[r²SCAN] Cu₂PdPt (R3m): electronic DOS at the Fermi energy = 0.41 per eV per atom
[r²SCAN] Sc₃Sn (Pmmn): electronic DOS at the Fermi energy = 0.43 per eV per atom
[r²SCAN] NiAs-type CoS (P63/mmc): electronic DOS at the Fermi energy = 0.52 per eV per atom
[r²SCAN] Ga₂PdPt₃ (Pmc2₁): electronic DOS at the Fermi energy = 0.41 per eV per atom
[r²SCAN] Au₃CaCu (I4mm): electronic DOS at the Fermi energy = 0.40 per eV per atom
[r²SCAN] Cu₃Ge₄Y₂Zn (P4̄m2): electronic DOS at the Fermi energy = 0.22 per eV per atom
[r²SCAN] Ag₂AlAu₂InLi₂ (P4̄m2): electronic DOS at the Fermi energy = 0.26 per eV per atom
[r²SCAN] AuTi₂Zn (Pmmm): electronic DOS at the Fermi energy = 0.64 per eV per atom